DFT results

PBE+rVV10L gives Si substituting for Al (site 3 of 4) in Al4TeSeS2 [P3m1] (1 in 16) (remark: doubtful) a cell spin magnetic moment of 0.001 Bohr magnetons and a max. atomic spin moment m_s of 0.000 Bohr magnetons. rSCAN predicts that IrNi [P4/mmm] has a density of states within about 0.4 eV of the Fermi energy of 1.204 states/eV per atom. PBEsol gives a 2D form of Ge2HSn2 a density of states within about 0.2 eV of the Fermi energy of 0.026 states/eV per atom. r²SCAN predicts that the AsCaSbZn2(11-20) surface [P3m1] (6.4 Å thin film) (remark: doubtful: it includes the strain energy of another functional's geometry) has a γ_surf of 0.61 J m-2. PBEsol gives the HgSeTe2Zn2(100) surface [Imm2] (8.6 Å thin film) a calculated minimum vertical band gap of 1.125 eV. MACE-MPA-0 (machine-learned potential) gives ordered Zr0.5Ti0.5O2 [C2/m] an average volume per atom of 13.6 Å³/atom. PET-OMat-S (machine-learned potential) gives Al2AsInP2 [P3m1] an average volume per atom of 23.5 Å³/atom. PBEsol predicts that the tungsten diphosphide(100) surface [C2/m] (14.8 Å thin film) has a WF of 4.70 eV. r²SCAN predicts that the CNZr2(11-20) surface [R-3m] (4.9 Å thin film) has a γ_surf of 3.32 J m-2. r²SCAN predicts that the LaMg2Ni(001) surface [Cmcm] (8.2 Å thin film) has a density of states within about 0.2 eV of the Fermi energy of 0.631 states/eV per atom. TPSS gives a neutral Cu vacancy in Al4CuRh [I422] (24-atom simulation cell) a density of states within about 0.4 eV of the Fermi energy of 0.435 states/eV per atom. r²SCAN predicts that the lithium gallium sulfide(11-20) surface [R3m] (9.0 Å thin film) has an electron affinity (EA) of 3.99 eV. SevenNet-l3i5 (machine-learned potential) predicts that a neutral Zr vacancy in ordered Hf0.25Ti0.25Zr0.5O2 [I-42m] (24-atom host supercell, chemical potentials taken from the elemental phases) has a defect formation energy of 15.47 eV. PBE gives NNbTa [P1] a density of states within about 0.4 eV of the Fermi energy of 0.389 states/eV per atom. r²SCAN gives a neutral La vacancy (8-fold site) in La5Sb3 [P63/mcm] (32-atom cell) an average outward displacement of the defect's nearest neighbors of 0.012 Å and a maximum atomic displacement in the host lattice of 0.190 Å. HSE06@PBE predicts that the ordered AlP0.5Sb0.5(11-20) surface [P3m1] (14.3 Å thin film) has a calculated minimum vertical band gap of 1.580 eV. PET-OMat-S (machine-learned potential) gives a 2D form of ordered PbPtS1.5Se2.5 a largest normal-mode wavenumber at the simulation cell's Brillouin-zone center of 307.4 cm-1. PBE predicts that BaAl4 [I4/mmm] has a formation energy from the elements of -0.25 eV/atom. Experimentally, BaAl4 (I4/mmm) has a formation enthalpy of -28 kcal/mol, or -0.243 eV/atom (298 K). LDA predicts that a neutral Se-on-S antisite defect (site 3 of 4) in SSeW [P3m1] (36-atom host supercell, chemical potentials taken from the elemental phases) (remark: doubtful: it includes the strain energy of another functional's geometry) has a defect formation energy of 0.83 eV. r²SCAN gives neutral F at an interstitial site in stannic oxide [P4_2/nmc] (24-atom simulation cell) a cell spin magnetic moment of 1 Bohr magnetons and a max. atomic spin moment m_s of 0.147 Bohr magnetons. PBEsol gives the L12 Pt3V(111) surface (4.5 Å thin film) a calculated energy gap of 0.00 eV. LDA gives the AlSiY(110) surface [Cmcm] (11.2 Å thin film) a WF of 4.23 eV. PBE+D3(BJ) gives a 2D form of NbSSe [R3m] (4 layers thick) (remark: doubtful) a WF of 5.64 eV. SevenNet-l3i5 (machine-learned potential) gives the CoIr(11-20) surface [R-3m] (6.7 Å thin film) (remark: not the ground state) a γ_surf of 3.44 J m-2.